Task: estimate the transition-state theory on HSE06-D3(BJ)//r2SCAN+rVV10 result for the reaction C8H18O3P* + H2O → OctPO3H2 + OH* at a full inhibitor layer of octylphosphonic acid (bound by OctPO3H2 + OH* → PC8H18O3* + H2O; 4.1 per nm²) on amorphous SiO2 with 4.1 OH per 100 Å² of surface (1.45 nm² supercell, gas pressure 10 Pa) (remark: r2SCAN+rVV10 missed its lab check on layers' densities and losses; a higher saddle may lie on the way; no saddle was found; one patch of a glass that a learned potential made; the loss may only thin the layer; the reference surface relaxed to a lower form; the slab has a lower form).
Answer: log₁₀ of the net reaction rate per surface site (s⁻¹) at 150 °C, side reactions ignored -3.6, log₁₀ of the net reaction rate per surface site (s⁻¹) at 250 °C, side reactions ignored -0.9, log₁₀ of the net reaction rate per surface site (s⁻¹) at 350 °C, side reactions ignored 1.0 and log₁₀ of the net reaction rate per surface site (s⁻¹) at 450 °C, side reactions ignored 2.1

Task: estimate the optB88-vdW//r2SCAN+rVV10 result for the reaction Ru(tmm)(CO)3 → Ru(tmm)(CO)2* + CO* (Ru(tmm)(CO)3 = tricarbonyl(trimethylenemethane)ruthenium) at a full inhibitor layer of butyltrihydroxysilane (bound by Si(nBu)(OH)3 → SiC4H11O3* + ½ H2; 5.4 per nm²), less one molecule per cell, on clean copper (111) surface (A = 1.48 nm² per cell) (remark: not checked against measurements; a lower path may exist; a surface atom is drawn up, over an unknown barrier; from a constrained structure, not a true saddle; its electronic state is in doubt; the inhibitors move aside, over an unknown barrier; the reference layer relaxed to a lower form).
Answer: saddle-point energy relative to the isolated reactants 3.37 eV, activation barrier from the adsorbed state 3.90 eV and ΔE_TS = E_TS(with inhibitor) − E_TS(without inhibitor), best site on each surface 3.41 eV

Q: What does transition-state theory on rev-vdW-DF2//r2SCAN+rVV10 give for the reaction Mo(cht)(CO)3 → C10H7MoO3* + H* (by C-H scission, on the surface's metal atoms; Mo(cht)(CO)3 = tricarbonyl(cycloheptatriene)molybdenum) at a full inhibitor layer of acetylacetone (enol) (bound by Hacac → C5H7O2* + ½ H2; 3.4 per nm²), less one molecule per cell, on clean TiN(100) surface (1.78 nm² supercell, gas pressure 10 Pa) (remark: not checked against measurements; a product has no bond to the surface, and might desorb; an unconfirmed saddle; assumes that the H is carried off; with estimated vibrations)?
A: The log₁₀ of the net reaction rate per surface site (s⁻¹) at 150 °C, side reactions ignored is -24.7, the log₁₀ of the net reaction rate per surface site (s⁻¹) at 250 °C, side reactions ignored is -20.6 and the log₁₀ of the net reaction rate per surface site (s⁻¹) at 350 °C, side reactions ignored is -17.8.

Task: estimate the r2SCAN+rVV10 result for the reaction O-H* + HfCl4 → O-HfCl3* + HCl on aminated monoclinic HfO2(001), with 3.8 bridging NH2 and 3.8 bridging OH per nm² (1.06 nm² cell) (remark: the slab has a lower form).
Answer: Hf–O bond length of the newly formed bond in the product 2.13 Å

Q: What does rev-vdW-DF2//r2SCAN+rVV10 give for the reaction MoOCl4 → MoCl4* + O* on clean TiC(100) surface (A = 1.21 nm² per cell) (remark: r2SCAN+rVV10 missed its lab check on barriers)?
A: The activation barrier from the adsorbed state is 1.68 eV and the saddle-point energy relative to the isolated reactants is -1.85 eV.

Q: What does RPBE//r2SCAN+rVV10 give for H2O adsorbed on a full inhibitor layer of acetic acid (bound by AcOH → C2H3O2* + ½ H2; 7.2 per nm²) on clean platinum (111) surface (A = 1.67 nm² per cell) (remark: r2SCAN+rVV10 missed its lab check on layers' densities and losses; includes a rearrangement of the surface)?
A: The adsorption energy for molecular (undissociated) adsorption, negative if favorable is 0.30 eV.

Task: estimate the transition-state theory on ωB97M-V//r2SCAN+rVV10 result for tetrakis(dimethylamido)hafnium adsorbed on a full inhibitor layer of (dimethylamino)trimethylsilane (bound by SiMe3(NMe2) + H* → SiC3H9* + C2H7N; 3.4 per nm²) on Si(100)-(2×1):OH,H (one pair per dimer, OH confined to one side of the dimer row) (1.18 nm² supercell, gas pressure 10 Pa) (remark: not checked against measurements; with estimated vibrations).
Answer: base-10 logarithm of the equilibrium fractional coverage of the intact adsorbate at 250 °C, without reactions -9.7

Q: What does HSE06-D3(BJ)//r2SCAN+rVV10 give for the reaction Ru(C5H5)Et(CO)2* + H2 → RuH(C5H5)(CO)2* + C2H6 on amorphous Si3N4 with 4.3 NH2 and 4.3 NH per nm², carrying the product of RuCpEt(CO)2 → RuC9H10O2* (with new covalent bonds) (A = 1.16 nm² per cell) (remark: not checked against measurements; its edge-sharing tetrahedra may be unusually reactive; one patch of a glass that a learned potential made; the reference surface relaxed to a lower form; the slab has a lower form)?
A: The reaction energy before product desorption, relative to the separated reactants is 1.37 eV, the net reaction energy with reactants and products at infinite separation is 1.83 eV, the reaction energy including product desorption, relative to the separated reactants, with the surface annealed is -0.86 eV and the energy required to desorb the gaseous product is 0.46 eV.

Q: What does RPBE//r2SCAN+rVV10 give for H2 adsorbed on a full inhibitor layer of 1,3-dimethylimidazol-2-ylidene (bound by IMe → C5H7N2* + ½ H2; 3.8 per nm²) on clean ruthenium (0001) surface (A = 1.57 nm² per cell) (remark: r2SCAN+rVV10 missed its lab check on layers' densities and losses)?
A: The adsorption energy for molecular (undissociated) adsorption, negative if favorable is 0.01 eV.

Q: What does transition-state theory on r2SCAN+rVV10 give for bis(ethylcyclopentadienyl)ruthenium adsorbed on a full inhibitor layer of (dimethylamino)trimethylsilane (bound by SiMe3(NMe2) → SiC5H14N* + ½ H2; 2.0 per nm²) on bare Rh(111) (0.99 nm² cell) (remark: not checked against measurements; crowded by its periodic images; r2SCAN+rVV10's magnetism here may be an artefact; with estimated vibrations)?
A: The k_B T² d ln k_des/dT for molecular desorption at 250 °C is 0.99 eV, the log10(ν_des / s⁻¹) for desorption of the intact molecule at 250 °C is 18.2, the log10 of the molecular desorption rate constant in s⁻¹ at 150 °C is 6.5, the log10 of the molecular desorption rate constant in s⁻¹ at 250 °C is 8.7 and the log10 of the molecular desorption rate constant in s⁻¹ at 350 °C is 10.2.

Q: What does HSE06-D3(BJ)//r2SCAN+rVV10 give for the reaction Mo(CO)6 → MoC6O6* (in which the surface's O-H bond parts) on hydroxylated wurtzite ZnO(0001) (5.6 bridging OH/nm²) (A = 1.08 nm² per cell) (remark: r2SCAN+rVV10 missed its lab check on barriers; the polar slab has an unscreened field)?
A: The activation barrier from the adsorbed state is 0.30 eV and the saddle-point energy relative to the isolated reactants is -0.32 eV.

Q: What does optB88-vdW//r2SCAN+rVV10 give for the reaction O-H* + WOCl4 → O-WOCl3* + HCl at a full inhibitor layer of aniline (bound by aniline + OH* → C6H6N* + H2O; 4.5 per nm²), less one molecule per cell, on amorphous Al2O3 with 7.2 OH per nm² (1.11 nm² cell) (remark: not checked against measurements; one patch of a glass that a learned potential made; the slab has a lower form)?
A: The net reaction energy with reactants and products at infinite separation is 0.87 eV.

Q: What does transition-state theory on optB88-vdW//r2SCAN+rVV10 give for the reaction ZrCp(NMe2)3 → C11H22N3Zr* + H* (by C-H scission; ZrCp(NMe2)3 = (cyclopentadienyl)tris(dimethylamido)zirconium) at a full inhibitor layer of (dimethylamino)trimethylsilane (bound by SiMe3(NMe2) → SiC5H14N* + ½ H2; 2.0 per nm²), less one molecule per cell, on clean tungsten (110) surface (1.48 nm² supercell, gas pressure 10 Pa) (remark: not checked against measurements; an unconfirmed saddle; assumes that the H is carried off; with estimated vibrations)?
A: The log₁₀ of the net reaction rate per surface site (s⁻¹) at 150 °C, side reactions ignored is 4.2, the log₁₀ of the net reaction rate per surface site (s⁻¹) at 250 °C, side reactions ignored is 4.1 and the log₁₀ of the net reaction rate per surface site (s⁻¹) at 350 °C, side reactions ignored is 4.0.

Task: estimate the HSE06-D3(BJ)//r2SCAN+rVV10 result for tetrakis(dimethylamido)hafnium adsorbed on a full inhibitor layer of butylphosphonic acid (bound by BuPO3H2 + OH* → PC4H10O3* + H2O; 1.4 per nm²) on amorphous WO3 slab with a surface OH density of 4.1 per nm², modeling the native oxide on tungsten (A = 1.46 nm² per cell) (remark: not checked against measurements; one patch of a glass that a learned potential made).
Answer: adsorption energy for molecular (undissociated) adsorption, negative if favorable -1.15 eV

Q: What does r2SCAN+rVV10 give for the reaction Mo(PhEt)(PhEt·H)* + H2 → MoH(PhEt)(PhEt·H)* + H* (with that H on an atom that held the fragment) on amorphous Ta2O5 with 4.7 OH per nm², carrying the product of O-H* + Mo(PhEt)2 → O-Mo(PhEt)(PhEt·H)* (1.27 nm² cell) (remark: one patch of a glass that a learned potential made; the precursor's own reaction is doubtful; the reference surface isn't in its lowest form; the slab has a lower form; the surface rearranged as it relaxed)?
A: The H–O separation at the saddle point for the bond that forms is 1.15 Å, the Mo–H separation at the saddle point for the bond that forms is 1.77 Å, the H-H distance at the transition state, for a bond that the reaction breaks is 1.14 Å and the lower bound on the imaginary frequency along the reaction coordinate at the transition state is 760 cm⁻¹.

Task: estimate the rev-vdW-DF2//r2SCAN+rVV10 result for the reaction MoCl5 → MoCl4* + Cl* at a full inhibitor layer of (dimethylamino)trimethylsilane (bound by SiMe3(NMe2) → SiC3H9* + C2H6N*; 1.1 per nm²), less one molecule per cell, on Mo(110)-(2×1)-O (0.5 ML, threefold hollow sites) (A = 1.82 nm² per cell) (remark: not checked against measurements; other bonds change too).
Answer: reaction energy before product desorption, relative to the separated reactants -3.83 eV

Task: estimate the transition-state theory on rev-vdW-DF2//r2SCAN+rVV10 result for the reaction O-[C4H12NSi]* + Hf(NMe2)4 → O-Hf(NMe2)3* + [C4H12NSi]NMe2 (Hf(NMe2)4 = tetrakis(dimethylamido)hafnium) at a full inhibitor layer of bis(dimethylamino)dimethylsilane (bound by SiMe2(NMe2)2 + H* → SiC4H12N* + C2H7N; 1.9 per nm²) on disordered RuO2 layer on Ru(0001), with 3.8 OH per nm² (a model of ruthenium's native oxide) (1.57 nm² supercell, gas pressure 10 Pa) (remark: not checked against measurements; from a constrained structure, not a true saddle; its electronic state is in doubt; one patch of a glass that a learned potential made; with estimated vibrations).
Answer: log10(k/s⁻¹) from the adsorbed state at 250 °C 0.4

Q: What does optB88-vdW//r2SCAN+rVV10 give for the reaction Mo(MeCp)(CO)(NO)* + H2 → MoH(CO)(NO)* + MeCpH on amorphous MoO3 with 4.1 OH per nm² (a model of molybdenum's native oxide), carrying the product of Mo(MeCp)(CO)2(NO) → Mo(MeCp)(CO)(NO)* + CO (A = 1.46 nm² per cell) (remark: not checked against measurements; one patch of a glass that a learned potential made; the precursor's own reaction is doubtful)?
A: The reaction energy before product desorption, relative to the separated reactants is 0.51 eV.

Task: estimate the r2SCAN+rVV10 result for the reaction O-H* + Ru(tmm)(CO)3 → O-Ru(CO)3(tmm·H)* (Ru(tmm)(CO)3 = tricarbonyl(trimethylenemethane)ruthenium) on rutile SnO2(110) bearing 4.7 on-top (terminal) OH and 4.7 bridging OH per square nanometre (A = 1.29 nm² per cell) (remark: other bonds change too; sensitive to the slab's thickness).
Answer: H–C separation at the saddle point for the bond that forms 1.27 Å, Ru–O separation at the saddle point for the bond that forms 3.24 Å, d_TS(O–H) of the bond cleaved in the reaction 1.57 Å and lower bound on the imaginary frequency along the reaction coordinate at the transition state 342 cm⁻¹

Task: estimate the transition-state theory on r2SCAN+rVV10 result for the reaction O-H* + MoCl5 → O-MoCl4* + HCl on NH2/OH/NH-terminated amorphous Si2N2O (1.7, 3.4 and 3.4 groups/nm², respectively) (1.18 nm² supercell, gas pressure 10 Pa) (remark: this method missed its lab check on sticking probabilities; includes a surface proton's move; its edge-sharing tetrahedra may be unusually reactive; one patch of a glass that a learned potential made; the products lie above the transition state; the saddle may be that of another motion; the slab has a lower form).
Answer: log₁₀ of the net reaction rate per surface site (s⁻¹) at 150 °C, side reactions ignored 0.6, log₁₀ of the net reaction rate per surface site (s⁻¹) at 250 °C, side reactions ignored 3.1, log₁₀ of the net reaction rate per surface site (s⁻¹) at 350 °C, side reactions ignored 4.0 and log₁₀ of the net reaction rate per surface site (s⁻¹) at 450 °C, side reactions ignored 4.1

Q: What does r2SCAN+rVV10 give for the reaction Ru(acac)3 → C15H20O6Ru* + H* (by C-H scission; Ru(acac)3 = tris(acetylacetonato)ruthenium) on clean cobalt (0001) surface (A = 1.47 nm² per cell)?
A: The Bader partial charge on the reacting C atom in the transition-state structure is -0.45 e and the Bader partial charge on the reacting H atom in the transition-state structure is -0.11 e.

Q: What does r2SCAN+rVV10 give for the reaction Ge-H* + B2H6 → Ge-B2H5* + H2 on H/Si0.5Ge0.5(100)-(2×1) (two H per dimer, one on each atom) (A = 1.22 nm² per cell) (remark: not checked against measurements; one random arrangement of the alloy; other bonds change too)?
A: The reaction energy before product desorption, relative to the separated reactants is -0.03 eV, the net reaction energy with reactants and products at infinite separation is 0.01 eV and the energy required to desorb the gaseous product is 0.03 eV.

Task: estimate the rev-vdW-DF2//r2SCAN+rVV10 result for the reaction Hf(NMe2)4 → C8H23HfN4* + H* (by C-H scission, on the surface's metal atoms; Hf(NMe2)4 = tetrakis(dimethylamido)hafnium) at a full inhibitor layer of ethanol (bound by EtOH → C2H5O* + ½ H2; 7.8 per nm²), less one molecule per cell, on clean distorted cubic-phase TaN(100) (A = 1.54 nm² per cell) (remark: not checked against measurements; its electronic state is in doubt; the ideal slab's distortion is peculiar to this cell).
Answer: saddle-point energy relative to the isolated reactants 1.93 eV, activation barrier from the adsorbed state 2.51 eV and ΔE_TS = E_TS(with inhibitor) − E_TS(without inhibitor), best site on each surface 4.76 eV